TASK on r²SCAN geometries run on crystalline InGaZnO₄ (R3m) containing 4.9×10²⁰ cm⁻³ of substitutional Ta on 4% of the In positions, crystal with separate Ga and Zn layers, neutral dopants in a periodic supercell, undoped r2SCAN lattice parameters, without SOC (remark: not checked against measurements) finished: number of free electrons per dopant = 2
TASK on r²SCAN geometries run on crystalline InGaZnO₄ (R3m) containing 4.9×10²⁰ cm⁻³ of substitutional Zr on 4% of the Zn positions, crystal with separate Ga and Zn layers, neutral dopants in a periodic supercell, undoped r2SCAN lattice parameters, without SOC (remark: not checked against measurements) finished: number of free electrons per dopant = 2